Calculated properties

## reaction Mo(CH2CHCH2)Cp(CO)2* → Mo(CH2CHCH)Cp(CO)2* + H* on Mo(110) precovered with 1.7 (Cp) per nm², surface cell area 1.75 nm²
harmonic transition-state theory on optB88-vdW//rev-vdW-DF2 results
remark: the same calculation in rev-vdW-DF2 missed its lab check on clean surfaces' barriers; an adsorbed state may be short-lived; no saddle, as the path falls straight to the products; may be too fast, as any rise to the separated fragments isn't counted
log10 k_fwd (s⁻¹) at 200 °C: 12.2
log10 k_fwd (s⁻¹) at 300 °C: 12.4
log10 k_fwd (s⁻¹) at 400 °C: 12.6

## reaction Ru(cymene)(chd)* → Ru(cymene)* + chd* on Ru(10-15), chd: 1,3-cyclohexadiene, cymene: p-cymene
harmonic transition-state theory on optB88-vdW//rev-vdW-DF2 results
remark: the same calculation in rev-vdW-DF2 missed its lab check on barriers
log10 k_fwd (s⁻¹) at 200 °C: 9.1
log10 k_fwd (s⁻¹) at 300 °C: 9.9
log10 k_fwd (s⁻¹) at 400 °C: 10.5
300 °C reverse rate constant per site at unit coverages, log10(k/s⁻¹): 3.0
log₁₀ of the surface reaction probability per collision from the gas phase at 300 °C: 0.0

## CH2NH2* dissociation to CHNH2* + H* at the (111) surface of iridium
harmonic transition-state theory on rev-vdW-DF2 results
remark: this method missed its lab check on barriers
log10 k_fwd (s⁻¹) at 200 °C: 8.6
log10 k_fwd (s⁻¹) at 300 °C: 9.3
log10 k_fwd (s⁻¹) at 400 °C: 9.8
300 °C reverse rate constant per site at unit coverages, log10(k/s⁻¹): 7.1

## CH2OH* dissociation to HCHO* + H* at the (111) surface of rhodium
harmonic transition-state theory on RPBE//rev-vdW-DF2 results
log10 k_fwd (s⁻¹) at 200 °C: 6.7
log10 k_fwd (s⁻¹) at 300 °C: 7.8
log10 k_fwd (s⁻¹) at 400 °C: 8.6
300 °C reverse rate constant per site at unit coverages, log10(k/s⁻¹): 6.2